Y2HfPt4Ga3 (space group P-4m2)
functional: r2SCAN meta-GGA
average Bader volume of Y: 15.6 Å³
average Bader volume of Hf: 14.3 Å³
average Bader volume of Pt: 24.9 Å³
average Bader volume of Ga: 14.8 Å³

ZrHf₅N₄ (space group C2/m)
functional: r2SCAN meta-GGA
imaginary dielectric function ε2 (interband only) at 3 eV: 11
imaginary dielectric function ε2 (interband only) at 5 eV: 5.1

Sc2Zr3In3 (space group Pmmm)
functional: r2SCAN meta-GGA
C11: 120 GPa
C12: 55.7 GPa
C13: 82.9 GPa
C22: 130 GPa
C23: 69.6 GPa
C33: 91.5 GPa

Ga₄CaSe₇ (space group Pmn2₁)
functional: r²SCAN+rVV10
energy above the convex hull: 56 meV per atom
cohesive energy Ec: 3.69 eV/atom
D_calc: 4.55 g cm⁻³

CoMnSc (space group Imma)
functional: r2SCAN meta-GGA
bulk modulus: 106 GPa

K2AgMnCl5 (space group Cmc21)
functional: r²SCAN+U+rVV10
V/N: 25.0 Å3/atom

Sn₃AlSc₅ (space group P6₃/mcm)
functional: r2SCAN meta-GGA
Sc 3d orbital occupancy per atom: 1.9
mean energy of the filled scandium 3d states measured from the Fermi level: -1.55 eV
Al 3p orbital occupancy per atom: 2.2
mean energy of the filled aluminum 3p states measured from the Fermi level: -2.62 eV
Sn 5s orbital occupancy per atom: 1.4
mean energy of the filled tin 5s states measured from the Fermi level: -7.68 eV

SnInSb (space group P3m1)
functional: r²SCAN+rVV10
EFG Vzz (Sb): 2.48 ×10²¹ V/m²
(Vxx − Vyy)/Vzz at the Sb site: 0.00
Sb quadrupolar coupling magnitude: 32.6 MHz
maximum antimony nuclear quadrupole resonance (NQR) frequency: 9.77 MHz

Y₂Se₂S (space group Immm)
functional: r²SCAN+rVV10
V/N: 27.4 Å3/atom

Hf4Co (space group I4/m)
functional: r2SCAN meta-GGA
closest Hf–Co contact distance: 2.75 Å

Ag₂Cs₄AsP (space group Amm2)
functional: r²SCAN+SOC
SOC-induced valence-band spin splitting: 0.00 meV
spin-splitting energy ΔE (CB): 0.00 meV

AlPd₃Ca₃ (space group Cmcm)
functional: r2SCAN meta-GGA
ρλ product along the least favorable axis: 30.6 ×10⁻¹⁶ Ω m²